{"compound": "the reaction N2H4* → 2 NH2* on Mo(110) precovered with 1.7 C6H6 per nm²", "system": "1.75 nm² cell", "method": "optB88-vdW//rev-vdW-DF2", "remark": "the same calculation in rev-vdW-DF2 missed its lab check on clean surfaces' barriers; the clean surface's cell may differ in width", "transition-state energy relative to that on the clean surface, both referenced to the gas phase [eV]": 0.27}
{"compound": "elementary step CH3OH* → CH3* + OH* over Ru(10-15) in the presence of 5.9 preadsorbed C2H5 species per nm²", "system": "supercell area of 1.35 nm²", "method": "r2SCAN+rVV10//rev-vdW-DF2", "remark": "the same calculation in rev-vdW-DF2 missed its lab check on clean surfaces' barriers; the layer has a lower arrangement that the search missed; the search may have missed a lower arrangement of the layer; the clean surface was searched harder than the layer", "transition-state energy relative to that on the clean surface, both referenced to the gas phase [eV]": 0.79}
{"compound": "reaction IrF6* + Si* → IrF5* + SiF* on Ir(211) precovered with 3.7 Si per nm²", "system": "supercell area of 1.09 nm²", "method": "RPBE//rev-vdW-DF2", "remark": "only an estimate, as no saddle converged; the clean surface's value is doubtful; it binds differently on the clean surface", "transition-state energy relative to that on the clean surface, both referenced to the gas phase [eV]": -0.14}
{"compound": "reaction Rh(EtCp)(cod)* → Rh(cyclo[CH2CH2CHCHCH2CHCHCH])(EtCp)* + H* on Rh(211) precovered with 7.9 NH per nm²", "system": "1.78 nm² cell, cod: 1,5-cyclooctadiene", "method": "rev-vdW-DF2", "remark": "this method missed its lab check on clean surfaces' barriers; it binds differently on the clean surface", "transition-state energy relative to that on the clean surface, both referenced to the gas phase [eV]": 2.81}
{"compound": "transfer of one hydrogen atom from SiH2I2* to the surface, leaving SiHI2*, on CoSi(100) (Co/Si-terminated, 3.4 preadsorbed CO/nm²)", "system": "supercell area of 1.17 nm²", "method": "optB88-vdW//rev-vdW-DF2", "remark": "the same calculation in rev-vdW-DF2 missed its lab check on clean surfaces' barriers; the clean surface's value is doubtful", "transition-state energy relative to that on the clean surface, both referenced to the gas phase [eV]": -0.23}
{"compound": "the reaction AlCl3* → AlCl2* + Cl* on Al/Ni-terminated NiAl(110) precovered with 3.7 (Cp) per nm²", "system": "1.64 nm² cell", "method": "RPBE//rev-vdW-DF2", "remark": "the saddle has no imaginary mode on a rigid slab; it binds differently on the clean surface; the clean surface's cell may differ in width", "transition-state energy relative to that on the clean surface, both referenced to the gas phase [eV]": 1.92}
{"compound": "reaction Cu(hfac)(cod)* → Cu(cyclo[CCH2CH2CHCHCH2CH2CH])(hfac)* + H* on Al-terminated θ-CuAl2(001) precovered with 1.6 hfac per nm²", "system": "1.83 nm² cell, cod: 1,5-cyclooctadiene, hfac: hexafluoroacetylacetonate", "method": "optB88-vdW//rev-vdW-DF2", "remark": "the same calculation in rev-vdW-DF2 missed its lab check on clean surfaces' barriers; the barrier may be far too high, as the path may not begin at the reactant's lowest pose; the surface itself rearranges; the layer rearranges into a higher form than its reference, and a lower one may exist; it binds differently on the clean surface", "transition-state energy relative to that on the clean surface, both referenced to the gas phase [eV]": 0.50}
{"compound": "SiH3CH3* → CH3* + SiH3* on the (111) face of NiSi, Ni/Si-terminated, with 1.3 iPr-amd nm⁻² preadsorbed", "system": "1.54 nm² cell, iPr-amd: N,N'-diisopropylacetamidinate", "method": "RPBE//rev-vdW-DF2", "remark": "the clean surface was searched harder than the layer; only an estimate, as no saddle converged; the clean surface's cell may differ in width; it binds differently on the clean surface", "transition-state energy relative to that on the clean surface, both referenced to the gas phase [eV]": 0.26}